1. tetragonal La<sub>16</sub>CoCu<sub>15</sub>Sb<sub>32</sub> (I-42m, tetragonal): r2SCAN+rVV10 formation energy -0.83 eV/atom
2. tetragonal KGaTe<sub>2</sub> (I-42d, tetragonal): G0W0 with spin-orbit coupling computed band gap 2.42 eV
3. 1T-platinum disulfide: optB88-vdW density 7.56 g/cm³ [observed: density = 7.66 g/cm³ (hexagonal, powder)]
4. MgAu2 (I4/mmm): DFT-r2SCAN magnetic moment 0.00 μB/atom
5. trigonal Fe<sub>2</sub>Co<sub>3</sub>Ge (11-20) surface (P-3m1, trigonal): DFT-r2SCAN work function 4.79 eV
6. orthorhombic CsPd<sub>2</sub>F<sub>5</sub> (Imma, orthorhombic): DFT-r2SCAN formation energy -1.88 eV/atom
7. Zr3SiO8 (I-42m), interstitial N: DFT-r2SCAN (remark: with the framework broken) binding energy of one added N atom -4.72 eV
8. half-Heusler CePdBi: r2SCAN+rVV10 (remark: the magnetic order is undecided) magnetic moment 0.00 μB/atom
9. tetragonal Co<sub>4</sub>Pd<sub>5</sub> (211) surface (I4/mmm, tetragonal): DFT-r2SCAN work function 4.54 eV
10. triclinic potassium dimolybdate (K<sub>2</sub>Mo<sub>2</sub>O<sub>7</sub>) (P-1, triclinic): DFT-HSE06 computed least direct gap 5.06 eV, density 3.49 g/cm³, energy above competing phases -8 meV/atom
11. cubic Mg<sub>31</sub>ZnO<sub>32</sub> (Pm-3m, cubic): r2SCAN0 computed band gap 7.85 eV
12. TcFe4 (Fmmm), (115) surface: DFT-r2SCAN surface energy 2.51 J/m2
13. hexagonal titanium monosulfide (TiS) (P-6m2, hexagonal), (11-20) face: DFT (LDA) work function 3.87 eV
14. monoclinic Cu2HgSnTe3Se (20-1) surface (Cm): r2SCAN+rVV10 surface energy 0.47 J/m2
15. hexagonal CaPdPb (P-62m, hexagonal): DFT-r2SCAN density 8.43 g/cm³, energy above competing phases 6 meV/atom, cohesive energy 3.69 eV/atom, states at Fermi level 0.48 per eV per atom
16. rhombohedral PdAu (R-3m, rhombohedral): DFT-r2SCAN bulk modulus 170 GPa